Simulation summary

## ordered Hf0.5Zr0.25Ti0.25O2 (No. 35), -3% [100] uniaxial strain, lateral dimensions fixed
MS2 results
remark: doubtful
average electron effective mass: 1.49 mₑ

## ordered MoS0.25Se1.75 (No. 6), (001) biaxial strain, ε = -0.75%
rev-vdW-DF2 results
remark: doubtful
average electron effective mass: 0.54 mₑ

## orthorhombic tridymite (SiO2) (C2221), +1% uniaxial strain along [100], other dimensions held
PBEsol results
average electron effective mass: 0.55 mₑ
observed: SiO2 (amorphous): electron mass 0.5 m_e (film, tunnelling effective mass, thermally grown thin oxide, Fowler-Nordheim tunnelling)

## LaCo3B4O12 (No. 155), (0001) biaxial strain, ε = +3%
PBEsol results
average electron effective mass: 1.68 mₑ

## SnPbSTe (No. 160)
PBE results
average electron effective mass: 0.42 mₑ

## H4AsF (No. 186)
PBE results
average electron effective mass: 0.60 mₑ

## ordered Sn0.2Si0.8 (No. 8), (010) biaxial strain, ε = +1%
GLLB-SC results
average electron effective mass: 0.26 mₑ

## Al6P5As (No. 156)
PW91 results
average electron effective mass: 0.35 mₑ

## Pb2TiSnO6 (No. 123)
PBE results
remark: doubtful
average electron effective mass: 0.76 mₑ

## ordered Mg0.2Zn0.8S (No. 160), 4 GPa
BLYP results
average electron effective mass: 0.18 mₑ

## Lu2ScAlO6 (No. 87), 4 GPa
PBE results
average electron effective mass: 0.89 mₑ

## LiCuIn2Se4 (No. 82), biaxially strained by -1.5% in the (001) plane, cell otherwise fixed
MS2 results
average electron effective mass: 0.12 mₑ